Compound, Case, Method, Germanium–silicon separation along the bond to the leaving group [Å], new Ge–O bond length [Å], Angle between the newly bound group and the leaving group at the reaction center [°]
"intermediate of the aqueous GeH(SiH3)2-SiH3 + NH2O⁻ reaction (Ge–Si cleavage, SiGe cluster model)", "3 further explicit waters, etchant at 1 mol/L, direct path with no adduct; at this point: with the bond broken and a new group on the center", B3LYP-D4/C-PCM, 4.285, 1.870, 95